First-principles data

Formula	Space group	Theory	Result
TiVC2	R-3m, no. 166	the RPA on the volume (on r2SCAN's orbitals)	volume by the RPA 9.50 Å³ per atom
AlGeO3	P-31m	HSE	computed least direct gap 5.04 eV
V3C	Cmcm, no. 63	r²SCAN	density 6.38 g/cm³; energy above competing phases 29 meV/atom; cohesive energy 5.81 eV/atom; states at Fermi level 0.46 per eV per atom
KCdAs	P4/nmm, no. 129	r2SCAN+rVV10	density 4.65 g/cm³; energy above competing phases -116 meV/atom; cohesive energy 2.33 eV/atom